Calculated properties

Formula  Symmetry  System  Functional  Remark  Isotropic hyperfine parameter a for ²⁷Al [MHz]  b(²⁷Al) = (A∥ − A_iso)/2 [MHz]
wurtzite AlN  P63mc, no. 186  germanium-for-aluminum substitution next to a hydrogen interstitial defect (Ge_Al–H_i), charge +1, spin 1/2, about Cs symmetry, nucleus: Al with 4 N at 1.88 to 1.90 Å, 3.96 Å from the atom with the most spin  r2SCAN on HSE06 geometries  this charge is never the stable one; the isotropic part lacks core polarization  30.7  2.94
α-Al2O3  R-3c  Ge on Al's site next to Mg on Al's site, charge -1, spin 1/2, about C3 symmetry, nucleus: Al with 6 O at 1.83 to 1.99 Å, 2.83 Å from the atom with the most spin, mean of 3 alike  r2SCAN on HSE06 geometries  this charge is never the stable one; the isotropic part lacks core polarization  -4.07  0.47